[DFT-r2SCAN] Y3CuSe6 (P-1): electronic density of states near the Fermi level (within about 0.2 eV) = 0.165 states/eV per atom
[DFT-PBEsol] Ag3BiSe4 (#12): electronic density of states near the Fermi level (within about 0.2 eV) = 0.385 states/eV per atom
[DFT-r2SCAN] LaHg3Al (#107), -0.5% biaxial strain in the (001) plane: electronic density of states near the Fermi level (within about 0.2 eV) = 0.396 states/eV per atom, ΔE vs. the undeformed cell = 0.350 meV per atom, mean in-plane stress σ_∥ (positive = tensile) = -0.456 GPa
[WC] CaZrPt2Al (I-4m2): electronic density of states near the Fermi level (within about 0.2 eV) = 0.783 states/eV per atom
[DFT-r2SCAN] La5Ag (P4/mmm), +3% biaxial strain in the (110) plane, other dimensions held: electronic density of states near the Fermi level (within about 0.2 eV) = 1.585 states/eV per atom, ΔE vs. the undeformed cell = 10.69 meV per atom, mean in-plane stress σ_∥ (positive = tensile) = 1.494 GPa
[DFT-PBEsol] YRh2Sn (#139), +4.5% shear strain between [110] and [001]: electronic density of states near the Fermi level (within about 0.2 eV) = 0.382 states/eV per atom, average v_F = 5.476 10⁵ m/s, ΔE vs. the undeformed cell = 7.908 meV per atom, σ_shear = 3.159 GPa
[TPSS] BaPdAgGa (R3m): electronic density of states near the Fermi level (within about 0.2 eV) = 0.589 states/eV per atom, average v_F = 5.204 10⁵ m/s
[WC] IrCu4Al3 (#156): electronic density of states near the Fermi level (within about 0.2 eV) = 0.350 states/eV per atom